DFT (PBEsol) run on K3Cl2Br (I4/mmm) finished: volume = 32.1 Å³ per atom
DFT (PBE) run on Hf2ZrNbO8 (Pmm2, no. 25), under biaxial strain of +1.5% in the (001) plane (remark: doubtful) finished: density of states within about 0.4 eV of the Fermi level = 0.254 states/eV per atom
PET-OMat-S (machine-learned potential) run on rock-salt lanthanum phosphide (remark: without LO-TO splitting) finished: top optical phonon = 141 cm⁻¹
rVV10 run on SnSeTe (P-3m1, no. 164) finished: energy of formation = -0.12 eV per atom